First-principles data

We ran transition-state theory on HSE06-D3(BJ)//r2SCAN+rVV10 on tetrakis(dimethylamido)hafnium adsorbed on a full inhibitor layer of pyrrole (bound by pyrrole + OH* → C4H4N* + H2O; 3.3 per nm²), less one molecule per cell, on non-crystalline HfO₂ with 6.7 surface OH groups per square nanometer (slab cell with a surface area of 1.19 nm²) (remark: not checked against measurements; one patch of a glass that a learned potential made; with estimated vibrations) and found that its kB T² d ln k_des/dT for molecular desorption at 250 °C is 1.29 eV, its log10 of the first-order rate constant for molecular desorption in s⁻¹ at 150 °C is 3.6, its log10 of the first-order rate constant for molecular desorption in s⁻¹ at 250 °C is 6.6 and its log10 of the first-order rate constant for molecular desorption in s⁻¹ at 350 °C is 8.6. We ran r2SCAN+rVV10 on the reaction HfCl4 → HfCl3* + Cl* at a full inhibitor layer of butanethiol (bound by BuSH → C4H9S* + H*; 2.5 per nm²), less one molecule per cell, on pristine (100) surface of TiC (slab cell with a surface area of 1.21 nm²) and found that its reacting Hf-Cl distance at the transition state is 3.68 angstrom, its reacting Hf-Ti distance at the transition state is 3.27 angstrom and its reacting Cl-C distance at the transition state is 2.95 angstrom. When the gas-phase dissociative ionization e⁻ + Ti(OMe)3(SMe) → Ti(OMe)3⁺ + SMe + 2 e⁻ is calculated with PBE0-D3(BJ)//ωB97X-D3(BJ) (remark: not checked against measurements), the Eth (thermochemical, 0 K) is 9.45 eV. We ran PBEsol on HSE06 geometries on S on Si's site next to interstitial Cl in diamond cubic Si (space group Fd-3m) (charge 0, spin 1/2, about Cs symmetry, nucleus: Si with 1 Cl at 2.09 Å and 3 Si at 2.32 to 2.34 Å, 4.77 Å from the atom with the most spin) (remark: the isotropic part lacks core polarization) and found that its ²⁹Si a_iso is -8.93 MHz and its anisotropic ²⁹Si hyperfine constant b (A∥ = a + 2b) is -5.82 MHz. We ran HISS + transition-state theory with r2SCAN prefactors on H interstitial in an amorphous Ga-Zn mixed oxide (Ga:Zn = 1:1 by moles of metal) (average over samples) (remark: a learned potential made the glass; the activation energy is too high, to judge by measurements) and found that its activation energy for defect diffusion (charge +1, 100–400 °C) is 1.34 eV. When the reaction Mo(NtBu)2(NMe2)2 → Mo(NtBu)2(NMe2)* + NMe2* (Mo(NtBu)2(NMe2)2 = bis(tert-butylimido)bis(dimethylamido)molybdenum) at a full inhibitor layer of (dimethylamino)trimethylsilane (bound by SiMe3(NMe2) → SiC5H14N* + ½ H2; 2.0 per nm²) on clean (110) surface of molybdenum (supercell area 1.54 nm², p_gas = 10 Pa) is calculated with transition-state theory on optB88-vdW//r2SCAN+rVV10 (remark: not checked against measurements; a product has no bond to the surface, and might desorb; the inhibitors move aside, over an unknown barrier; the product can fall back, so it assumes a further step that takes 1 s; with estimated vibrations), the base-10 logarithm of the per-site net rate in s⁻¹ at 150 °C, assuming no competing reactions is -16.7, the base-10 logarithm of the per-site net rate in s⁻¹ at 250 °C, assuming no competing reactions is -16.6 and the base-10 logarithm of the per-site net rate in s⁻¹ at 350 °C, assuming no competing reactions is -17.0. We ran ωB97M-V//ωB97X-D3(BJ) on the gas-phase dissociative electron attachment e⁻ + HfEt(NMe2)3 → HfEt(NMe2)2⁻ + NMe2 (remark: not checked against measurements) and found that its Eth (thermochemical, 0 K) is 4.10 eV. We ran ωB97M-V/SMD//B3LYP-D4 on the aqueous cleavage of the Ge-Si bond of Ge(SiH3)F2-SiH3 (a cluster model of SiGe) by water (3 further explicit waters, in pure water, direct path with no adduct) (remark: this method missed its lab check; ωB97M-V's barriers for Ge and SiGe are far above those from measured etch rates) and found that its gas-phase electronic contribution to ΔG‡ at 25 °C is 137.8 kJ mol⁻¹, its solvation contribution to the Gibbs free energy of activation (implicit solvent, 25 °C) is -12.3 kJ mol⁻¹, its ΔZPE term of the free-energy barrier ΔG‡ at 25 °C is -8.3 kJ mol⁻¹, its finite-temperature enthalpy correction to the Gibbs free energy barrier (without ZPVE) at 25 °C is -1.7 kJ mol⁻¹ and its −TΔS‡ at 25 °C is 45.4 kJ mol⁻¹. When the point defect Moᵢ in α-Al₂O₃ (charge 0, atom: Al with 6 O at 1.83 to 2.17 Å and 1 Mo at 2.22 Å, 2.2 Å from the defect) is calculated with HSE06 ΔSCF on r2SCAN geometries (remark: such values missed their lab check, which had only other elements), the ΔBE(Al 2p) vs. defect-free bulk is -0.94 eV. When gaseous SiCl2(SMe) (name: dichloro(methanethiolato)silicon) is calculated with binary-encounter-Bethe (BEB) theory on Hartree-Fock orbitals with an ωB97M-V threshold (remark: not checked against measurements), the ionization rate constant Kiz for Maxwellian electrons at Te = 2 eV is 4.8e-16 m³/s, the ionization rate constant Kiz for Maxwellian electrons at Te = 3 eV is 3.5e-15 m³/s, the ionization rate constant Kiz for Maxwellian electrons at Te = 5 eV is 2.2e-14 m³/s and the ionization rate constant Kiz for Maxwellian electrons at Te = 10 eV is 1.1e-13 m³/s. We ran transition-state theory on r2SCAN+rVV10 on the reaction [C2H3O2]H* + Hf(NMe2)4 → [C2H3O2]Hf(NMe2)3* + HNMe2 (Hf(NMe2)4 = tetrakis(dimethylamido)hafnium) at a full inhibitor layer of acetic acid (bound by AcOH + OH* → C2H3O2* + H2O; 3.9 per nm²), less one molecule per cell, on non-crystalline Ta₂O₅ with 4.7 surface OH groups per square nanometer (supercell area 1.27 nm², p_gas = 10 Pa) (remark: not checked against measurements; one patch of a glass that a learned potential made; the slab has a lower form; with estimated vibrations) and found that its base-10 logarithm of the per-site net rate in s⁻¹ at 150 °C, assuming no competing reactions is 4.0, its base-10 logarithm of the per-site net rate in s⁻¹ at 250 °C, assuming no competing reactions is 2.4 and its base-10 logarithm of the per-site net rate in s⁻¹ at 350 °C, assuming no competing reactions is 1.0. We ran scalar-relativistic r2SCAN on the Ne–Ba pair (neutral atoms, isolated) (lowest potential curve found, separated-atom asymptote set to zero) (remark: not checked against measurements) and found that its interatomic potential energy U(r) at r = 1.2 Å is 41.31 eV, its interatomic potential energy U(r) at r = 1.3 Å is 28.78 eV, its interatomic potential energy U(r) at r = 1.4 Å is 20.31 eV, its interatomic potential energy U(r) at r = 1.5 Å is 14.34 eV, its interatomic potential energy U(r) at r = 1.6 Å is 10.07 eV and its interatomic potential energy U(r) at r = 1.8 Å is 4.823 eV.